- zinc-blende CdTe (space group F-43m), Ga on Cd's site next to Na on Cd's site: HSE06 binding energy (positive if they attract) (Ga_Cd(+1) + Na_Cd(-1) → Ga_Cd–Na_Cd(0)) 0.34 eV
- zinc-blende SiGe (space group F-43m), vacancy of Si next to a vacancy of Si, an ordered alloy: HSE06 (remark: v_Si–v_Si(0) can rearrange into a lower defect; v_Si–v_Si can rearrange into a lower defect) binding energy (positive if they attract) (Fermi level at mid-gap) 0.52 eV, binding energy (positive if they attract) (between neutral defects) 0.87 eV
- α-quartz SiO2, gallium–copper complex (Ga_Si–Cu_i): PBE0 binding energy (positive if they attract) (Ga_Si(0) + Cu_i(+1) → Ga_Si–Cu_i(+1)) 2.82 eV, binding energy (positive if they attract) (Ga_Si(-1) + Cu_i(+1) → Ga_Si–Cu_i(0)) 1.48 eV
- monoclinic HfO2, fluorine–nitrogen complex (F_O–N_O): HSE06 (remark: F_O–N_O(+6) may not be converged; the host may rearrange around N_O(+6); N_O(+6) may not be converged) binding energy (positive if they attract) (Fermi level at the host's own trapped hole's level) -1.04 eV
- cubic C (space group Fd-3m), beryllium–carbon complex (Be_C–C_i): HSE06 (remark: Be_C–C_i(+2) has rearranged away from the named sites) binding energy (positive if they attract) (Be_C(+1) + C_i(+1) → Be_C–C_i(+2)) 10.67 eV
- cubic Sc2O3 (space group Ia-3), fluorine–hydrogen complex (F_O–H_i): r2SCAN binding energy (positive if they attract) (F_O(+1) + H_i(+1) → F_O–H_i(+2)) -0.17 eV, binding energy (positive if they attract) (F_O(+1) + H_i(-1) → F_O–H_i(0)) 0.41 eV, binding energy (positive if they attract) (F_O(0) + H_i(-1) → F_O–H_i(-1)) 0.20 eV, binding energy (positive if they attract) (F_O(-1) + H_i(-1) → F_O–H_i(-2)) -0.04 eV
- bixbyite In2O3 (space group Ia-3), C on O's site next to Zn on In's site: HSE06 (remark: C_O–Zn_In(+5) may not be converged; C_O(+6) may not be converged; the host may rearrange around Zn_In(+1)) binding energy (positive if they attract) (Fermi level at the host's own trapped hole's level) 2.60 eV
- GaN, oxygen–phosphorus complex (O_N–P_N): HSE06 binding energy (positive if they attract) (O_N(+1) + P_N(0) → O_N–P_N(+1)) 0.06 eV
- Ge, arsenic–fluorine complex (As_Ge–F_i): HSE06 binding energy (positive if they attract) (Fermi level at the valence band's top) 0.21 eV, binding energy (positive if they attract) (Fermi level at mid-gap) 0.46 eV, binding energy (positive if they attract) (Fermi level at the conduction band's bottom) 0.46 eV, binding energy (positive if they attract) (between neutral defects) 1.20 eV
- HfZrO4 (space group Pc), Ti on Hf's site next to Y on Hf's site, an ordered alloy: HSE06 binding energy (positive if they attract) (Ti_Hf(0) + Y_Hf(0) → Ti_Hf–Y_Hf(0)) 0.27 eV, binding energy (positive if they attract) (Ti_Hf(0) + Y_Hf(-1) → Ti_Hf–Y_Hf(-1)) 0.14 eV, binding energy (positive if they attract) (Ti_Hf(-1) + Y_Hf(-1) → Ti_Hf–Y_Hf(-2)) -0.11 eV, binding energy (positive if they attract) (Ti_Hf(-2) + Y_Hf(-1) → Ti_Hf–Y_Hf(-3)) -0.29 eV
- ZnSe, selenium–zinc divacancy (V_Se–V_Zn): HSE06 binding energy (positive if they attract) (v_Se(+2) + v_Zn(-1) → v_Se–v_Zn(+1)) 1.52 eV, binding energy (positive if they attract) (v_Se(+2) + v_Zn(-2) → v_Se–v_Zn(0)) 2.10 eV, binding energy (positive if they attract) (v_Se(0) + v_Zn(-2) → v_Se–v_Zn(-2)) 0.88 eV
- alpha-Al2O3, hafnium–vacancy complex (Hf_Al–V_O): r2SCAN binding energy (positive if they attract) (Hf_Al(-1) + v_O(-2) → Hf_Al–v_O(-3)) 3.51 eV
- cubic Y2O3 (space group Ia-3), Ge on Y's site next to Hf on Y's site: PBE0 (remark: some electrons of Ge_Y(-2) may be the host's own) binding energy (positive if they attract) (Ge_Y(-2) + Hf_Y(+1) → Ge_Y–Hf_Y(-1)) 0.94 eV, binding energy (positive if they attract) (Ge_Y(-2) + Hf_Y(0) → Ge_Y–Hf_Y(-2)) 1.04 eV
- Si, indium–carbon complex (In_Si–C_i): HSE06 binding energy (positive if they attract) (In_Si(-1) + C_i(+1) → In_Si–C_i(0)) 1.15 eV, binding energy (positive if they attract) (In_Si(-1) + C_i(0) → In_Si–C_i(-1)) 0.82 eV
- HfSiO4 (space group I41/amd), Ti on Hf's site next to a vacancy of Hf: HSE06 (remark: Ti_Hf–v_Hf(-4) may not be converged; v_Hf(-4) may not be converged) binding energy (positive if they attract) (Ti_Hf(0) + v_Hf(-4) → Ti_Hf–v_Hf(-4)) 0.56 eV
- monoclinic InGaZnO4 (space group P2/m), silicon–fluorine complex (Si_Ga–F_i), chemically ordered alloy: HSE06 (remark: Si_Ga–F_i(0) can rearrange into a lower defect; Si_Ga–F_i can rearrange into a lower defect; F_i can rearrange into a lower defect) binding energy (positive if they attract) (Fermi level at mid-gap) 0.36 eV, binding energy (positive if they attract) (Fermi level at the conduction band's bottom) 0.36 eV, binding energy (positive if they attract) (between neutral defects) 2.44 eV
- zinc-blende InP (space group F-43m), Sn on In's site next to interstitial H: r2SCAN binding energy (positive if they attract) (Sn_In(+1) + H_i(+1) → Sn_In–H_i(+2)) -0.29 eV, binding energy (positive if they attract) (Sn_In(+1) + H_i(-1) → Sn_In–H_i(0)) 0.80 eV
- 4H-SiC, silicon–vacancy complex (Si_C–V_C): HSE06 (remark: Si_C–v_C(-2) can rearrange into a lower defect; Si_C–v_C can rearrange into a lower defect) binding energy (positive if they attract) (Fermi level at the conduction band's bottom) 1.17 eV
- monoclinic ZrO2, chlorine–hafnium complex (Cl_O–Hf_Zr): HSE06 (remark: Cl_O–Hf_Zr(+3) has rearranged away from the named sites; the host may rearrange around Cl_O–Hf_Zr(+3); the host may rearrange around Cl_O(+3)) binding energy (positive if they attract) (Fermi level at the host's own trapped hole's level) 0.01 eV
- wurtzite ZnO (space group P63mc), Li on Zn's site next to a vacancy of Zn: HSE06 (remark: Li_Zn probably holds its hole too weakly here) binding energy (positive if they attract) (Fermi level at mid-gap) -0.16 eV, binding energy (positive if they attract) (Fermi level at the conduction band's bottom) -0.91 eV
- monoclinic Ga2O3, sulfur–vacancy complex (S_O–V_O): HSE06 binding energy (positive if they attract) (Fermi level at mid-gap) 0.55 eV, binding energy (positive if they attract) (Fermi level at the conduction band's bottom) 0.07 eV, binding energy (positive if they attract) (between neutral defects) 0.07 eV
- Si2N2O (space group Cmc21), N on O's site next to interstitial H: HSE06 binding energy (positive if they attract) (Fermi level at the valence band's top) 0.50 eV, binding energy (positive if they attract) (Fermi level at mid-gap) 2.89 eV, binding energy (positive if they attract) (Fermi level at the conduction band's bottom) -0.52 eV, binding energy (positive if they attract) (between neutral defects) 5.18 eV
- wurtzite BeO (space group P63mc), F on O's site next to a vacancy of Be: PBE0 binding energy (positive if they attract) (F_O(+1) + v_Be(+1) → F_O–v_Be(+2)) 0.27 eV, binding energy (positive if they attract) (F_O(+1) + v_Be(0) → F_O–v_Be(+1)) 1.22 eV, binding energy (positive if they attract) (F_O(+1) + v_Be(-1) → F_O–v_Be(0)) 1.83 eV, binding energy (positive if they attract) (F_O(+1) + v_Be(-2) → F_O–v_Be(-1)) 2.44 eV, binding energy (positive if they attract) (F_O(-1) + v_Be(-2) → F_O–v_Be(-3)) -0.19 eV
- MgO, aluminum–sodium complex (Al_Mg–Na_Mg): r2SCAN binding energy (positive if they attract) (Al_Mg(+1) + Na_Mg(-1) → Al_Mg–Na_Mg(0)) 0.42 eV